DFT results

hexagonal GaN, Si-Be pair (SiGa–BeGa), charge 0, Cs symmetry, local vibrational mode: the 3rd highest of 9, mainly a stretch of N-Si by r2SCAN (remark: may lie within the host's longitudinal optical band) -> share of the mode's kinetic energy (on an N 1.79 Å from the defect's Si) 0.53, share of the mode's kinetic energy (on the defect's Si) 0.17, share of the mode's kinetic energy (on an N 1.76 Å from the defect's Si) 0.03, share of the mode's kinetic energy (on an N 1.80 Å from the defect's Si) 0.03, share of the mode's kinetic energy (on an N 1.77 Å from the defect's Be) 0.03